A free-standing 1.24 nm thick (010) film of TiSi2 (Fddd) (with a the shortest axis and c the longest, 18 atomic layers, both faces Si-terminated and cut 0.72 Å above the next Ti layer, with 4.9 N atoms/nm² adsorbed in an ordered layer on the top face) was studied in r²SCAN (remark: partly reconstructed from the ideal cut), where its perpendicular offset Δz of N above the highest-lying atom of the film equals 0.64 angstrom, its shortest N(ads)–Si interatomic distance equals 1.64 angstrom and its shortest N(ads)–Ti interatomic distance equals 1.82 angstrom.